First-principles data

amorphous In-Ga-Zn oxide (In:Ga:Zn = 2:1:3), O atom (bonded to 2 In and 1 Zn; 3.67 Å from the defect) at interstitial H (charge -1; as H on metal; nearest metals Zn at 1.7 Å, In at 1.9 Å, Zn at 2.9 Å, Zn at 3.4 Å and Ga at 3.5 Å) | r²SCAN (remark: not checked against measurements; a learned potential made the glass; usually not the lowest form at this charge; includes a lasting rearrangement of the glass; without the cell's charged background, about 0.2 eV higher per unit of positive charge; with the core hole its sign may differ) | initial-state O 1s binding energy relative to the average for oxygen in the defect-free film: -0.15 eV | initial-state O 1s core-level shift (CLS) from the same atom's binding energy in the pristine structure: 0.02 eV
reaction Ni(CH2CHCH2)2* → Ni(CH2CHCH2)(CH2CHCH)* + H* on Ni-terminated δ-Ni2Si(100) (axes b < a < c) precovered with 2.9 N(CH3)2 per nm², 1.05 nm² cell | harmonic transition-state theory on r2SCAN+rVV10//rev-vdW-DF2 (remark: the same calculation in rev-vdW-DF2 missed its lab check on clean surfaces' barriers; the layer rearranges into a higher form than its reference, and a lower one may exist; may be too fast, as any rise to the separated fragments isn't counted) | log10 of the reactive sticking coefficient at 300 °C, neglecting site blocking by the layer: 0.0
amorphous Al2O3 with 7.2 OH per nm², N atom (bonded to 2 C and Zr, and to Al of the surface) of intact adsorbed Zr(NMe2)4, coverage 0.45 per nm² | HSE06 ΔSCF on r2SCAN+rVV10 geometries (remark: its lab check passed, but had no case like this; one small patch, and a learned potential made the glass; the surface is metastable, as it has a lower form; at best metastable, as a reacted form is lower) | N 1s core-level binding energy (CLBE, from the surface's pre-adsorption vacuum level, aligned to one measured peak): 403.42 eV
β-Ga2O3, C–Mg defect pair (C_O–Mg_Ga), charge +2, spin 1/2, on the O site with 3 Ga at a mean 1.91 Å and the Ga site with 6 O at a mean 2.00 Å, about C1 symmetry, nucleus: Ga with 4 O at 1.79 to 1.95 Å, 2.59 Å from the atom with the most spin | HSE06 (remark: the isotropic part lacks core polarization) | smallest-magnitude principal value of the ⁶⁹Ga hyperfine tensor: 91.9 MHz | ⁶⁹Ga A-tensor eigenvalue of intermediate magnitude: 95.3 MHz | ⁶⁹Ga principal hyperfine coupling constant (largest in magnitude): 112 MHz